DFT results

r²SCAN gives V_Ba[0] in barium palladium telluride BaPdTe (P6_3/mmc) (24-atom supercell) an average outward displacement of the defect's nearest neighbors of -0.001 Å and a largest displacement magnitude among host-lattice atoms of 0.034 Å.
r²SCAN gives V_Al[0] in Rh-Co-Zn-Al compound RhCoZnAl (F-43m) (32-atom supercell) an average outward displacement of the defect's nearest neighbors of -0.068 Å and a largest displacement magnitude among host-lattice atoms of 0.102 Å.
r²SCAN gives Ca_Ga[0] (4-fold site) in Ca-Ga-Al compound CaGa2Al (Pnma) (32-atom supercell) an average outward displacement of the defect's nearest neighbors of 0.024 Å and a largest displacement magnitude among host-lattice atoms of 0.600 Å.
r²SCAN predicts that Ga_Y[0] in Y-Pt-Cu-Ga compound Y2PtCu4Ga3 (P-4m2) (30-atom supercell) has an average outward displacement of the defect's nearest neighbors of 0.016 Å and a largest displacement magnitude among host-lattice atoms of 0.269 Å.